Simulation summary

Q: What does r2SCAN+rVV10 give for glassy La0.57Mg0.43Ox (remark: a learned potential made the glass)?
A: The gravimetric density is 5.385 g/cm^3, the modulus of elasticity is 92.9 GPa, the average number of nearest neighbors per cation is 5.68, the mean bond length is 2.311 Å and the formation energy per atom is -3.31 eV/atom.

Task: estimate the r2SCAN result for glassy Ta0.69Ti0.17W0.08Bi0.06Ox (remark: a learned potential made the glass).
Answer: total dielectric constant (electronic + ionic) 22.6

Q: What does r2SCAN give for melt-quenched amorphous Fe0.73Co0.15P0.12 (remark: a learned potential made the glass)?
A: The gravimetric density is 7.473 g/cm^3, the average CN is 12.5, the mean bond length is 2.566 Å and the formation energy per atom is -0.0397 eV/atom.

Task: estimate the r2SCAN result for glassy Si0.52P0.26Mg0.22Ox (remark: a learned potential made the glass).
Answer: total dielectric constant (electronic + ionic) 4.79

Q: What does r2SCAN with HSE06's shift give for glassy silicon oxynitride (SiO1.687N0.209) (remark: a learned potential made the glass)?
A: The calculated optical band gap (Tauc) is 5.65 eV and the refractive index n at λ = 633 nm is 1.533.

Q: What does r2SCAN with HSE06's shift give for glassy Ge0.3Te0.26S0.24Se0.2 (remark: a learned potential made the glass; this method failed a lab check: Tauc gap, between like materials)?
A: The calculated optical band gap (Tauc) is 1.10 eV.

Q: What does r2SCAN with HSE06's shift give for glassy indium zinc tin oxide (Zn/(In+Zn+Sn) = 0.37, Sn/(In+Zn+Sn) = 0.17) (remark: a learned potential made the glass)?
A: The refractive index n at λ = 633 nm is 2.118.

Q: What does r2SCAN give for glassy hafnium lanthanum oxynitride (Hf0.7La0.3O1.105N0.497) (remark: a learned potential made the glass)?
A: The total dielectric constant (electronic + ionic) is 24.4.

Q: What does r2SCAN with HSE06's shift give for glassy Ta0.42Ge0.28Ti0.19Zr0.11Ox (remark: a learned potential made the glass)?
A: The calculated optical band gap (Tauc) is 4.63 eV and the refractive index n at λ = 633 nm is 2.004.

Task: estimate the r2SCAN with HSE06's shift result for amorphous Si66Zr19La15 oxynitride with 59% N (remark: a learned potential made the glass).
Answer: calculated optical band gap (Tauc) 3.70 eV and refractive index n at λ = 633 nm 2.086

Q: What does r2SCAN give for glassy La0.55Ti0.3Zr0.1Si0.05Ox (remark: a learned potential made the glass)?
A: The total dielectric constant (electronic + ionic) is 23.4.

Q: What does r2SCAN give for amorphous Al54Mg28Si18 oxide (remark: a learned potential made the glass)?
A: The total dielectric constant (electronic + ionic) is 8.41.